Simulation summary

1. amorphous InGaZnO<sub>4</sub> generated with a cooling rate of 270 K/ps, O atom (bonded to 1 In, 1 Ga and 1 Zn; 3.59 Å from the defect) at interstitial H (charge -1; as H on metal; nearest metals In at 1.8 Å, Zn at 2.1 Å, In at 2.8 Å, Ga at 3.1 Å and Zn at 3.3 Å): DFT-r2SCAN (remark: such values missed their lab check; a learned potential made the glass; usually not the lowest form at this charge; includes a lasting rearrangement of the glass; the sign means little, as η is near 1) quadrupole coupling C_Q of ¹⁷O -4.35 MHz, field-gradient asymmetry η 0.96